- gas-phase dissociation NHMe⁺ (rearranged) → NMe + H⁺, parent molecule: methylaminyl radical: ωB97M-V//ωB97X-D3(BJ) (remark: not checked against measurements) ΔE of dissociation at 0 K 11.08 eV
- pristine (010) facet of Pnma NiSi (smallest lattice constant b), O atom (in CO; bonded to C) of reacted Mo(CO)6 (split into C5MoO5 (on Ni and Si) and CO (on Ni)), θ = 0.89 nm⁻²: r²SCAN+rVV10 (remark: the thin slab distorts; the surface is metastable, as it has a lower form; other products may be lower) O-C bond distance 1.14 Å, Δz above the uppermost heavy atom of the adsorbate-free surface 3.1 Å
- amorphous indium zinc oxide with an atomic In:Zn ratio of 1:1, O atom (bonded to 3 In; 2.83 Å from the defect) at interstitial H (charge -1; as a hydroxyl; nearest metals Zn at 2.4 Å, Zn at 2.5 Å, In at 2.5 Å, In at 2.6 Å and In at 2.7 Å): LAK on r²SCAN geometries (remark: such values missed their lab check; a learned potential made the glass; it may ionize in a larger cell; metals trap two of the electrons, and in HSE06 such forms are almost never as stable as charge +1; includes a lasting rearrangement of the glass) ¹⁷O QCC (C_Q) 4.16 MHz
- reaction Cu(hfac)2* → Cu(hfac)* + hfac* on Al-terminated θ-CuAl2(001) precovered with 3.8 CH3 per nm², 1.83 nm² cell, hfac: hexafluoroacetylacetonate: r²SCAN+rVV10//rev-vdW-DF2 (remark: the same calculation in rev-vdW-DF2 missed its lab check on clean surfaces' barriers; the saddle has no imaginary mode on a rigid slab; the surface itself rearranges; the search may have missed a lower arrangement of the layer) transition-state energy relative to the gas-phase reactant -6.11 eV
- Ir(111), with a quarter layer of O in fcc hollows (2×2), surface Ir atom (bonded to 9 Ir, and to Si of the adsorbate; 1.2 Å below the adsorbate-free surface's top heavy atom) beside reacted SiH2 (split into SiH (on Ir and O) and H (on Ir)), coverage 0.98 per nm²: RPBE ΔSCF on r²SCAN+rVV10 geometries (remark: its lab check passed, but had no case like this; other products may be lower) Ir 4f7/2 binding energy (referenced to the Fermi level, calibrated to one measured line) 60.50 eV, iridium 4f7/2 core-electron binding energy shift (ΔCEBE) from the same level in the substrate -0.31 eV
- substitutional nitrogen impurity (N_O) in amorphous InGaZnO<sub>4</sub>, O site, first coordination shell in the undefected structure: 3 In at 2.05, 2.06, 2.12 Å: HSE06 (relaxed in HSE06) (remark: a learned potential made the glass; not checked against measurements, and a related check on crystals missed; one site in one model) energy of reaction of ½N<sub>2</sub> with the oxygen vacancy of charge 0 to give a filled site of charge -1 (Fermi level at the bottom of the conduction band, negative if energetically favourable) 0.74 eV, energy of reaction of ½N<sub>2</sub> with the oxygen vacancy of charge +2 to give a filled site of charge -1 (Fermi level at the bottom of the conduction band, negative if energetically favourable) 0.82 eV
- bare WC(0001), ending in W, MoCl5 adsorbed on a full inhibitor layer of aniline (bound by aniline → C6H6N* + ½ H2; 3.4 per nm²), at a gas pressure of 10 Pa, in a 0.88 nm² simulation cell: transition-state theory on r²SCAN+rVV10 (remark: not checked against measurements; each molecule is taken to wait as the bound ion; the adsorbed precursor is ionized, so this holds only at about one per cell; with estimated vibrations) common logarithm of the fraction of sites occupied by the intact molecule at equilibrium at 400 °C, disregarding reactions 0.0
- Sr and Si co-doped wurtzite GaN (8.33% and 8.33% of cation sites, respectively), stress-free, Ga<sub>40</sub>Sr<sub>4</sub>Si<sub>4</sub>N<sub>48</sub> SQS supercell, one configuration: r²SCAN+rVV10 (remark: this method missed its lab check) optical dielectric constant normal to the c-axis 5.52, ε<sub>∞</sub>,∥ 5.68